compound	space group	system	functional	ΔE$_{f}$ [eV atom⁻¹]	measured
Y$_{2}$IrH$_{2}$	I4/mmm, #139	-	PBEsol	-0.75	-
NaPbP	P63mc	-	r2SCAN+rVV10	-0.31	-
Na$_{3}$VOS$_{3}$	R3m, #160	-	r2SCAN+rVV10	-1.52	-
tetragonal Mo$_{2}$B	-	-	r2SCAN	-0.32	formation enthalpy -25.5 kcal/mol (298 K)
Pb$_{2}$Ta$_{3}$S$_{6}$	P$\bar{3}$m1, #164	-	vdW-DF-cx	-0.96	-
BeICl	Cmmm, #65	-	r2SCAN+rVV10	-1.17	-
rock-salt SnS	Fm$\bar{3}$m, #225	-	vdW-DF3-opt2	-0.50	SnS (Pnma): formation enthalpy -100 kJ/mol, or -0.518 eV/atom (298 K)
LaTcN$_{2}$	P4/mmm, #123	-	PBE	-0.88	-
KSr$_{2}$IO$_{6}$	R$\bar{3}$, #148	-	r2SCAN+rVV10	-1.98	-
YCCl	C2/m	-	r2SCAN+rVV10	-1.54	-
BaMg$_{3}$Zn$_{2}$	P6/mmm, #191	-	r2SCAN	-0.13	-
D03 Cu$_{3}$Al	-	-	r2SCAN+rVV10	-0.18	Cu3Al (phase not stated): formation enthalpy -16.8 kcal/mol (298 K)
TeO2	Pbcn	-	PBE	-0.99	TeO2 (P41212): formation enthalpy -77.69 kcal/mol (298 K)
Cs$_{3}$BSb$_{2}$	P2$_{1}$/c, #14	-	r2SCAN+rVV10	-0.35	-
Ni$_{3}$PS$_{4}$	I$\bar{4}$2m, #121	no spin	r2SCAN	-0.30	-
MoSe$_{2}$S$_{2}$	R$\bar{3}$, #148	-	r2SCAN	-0.07	-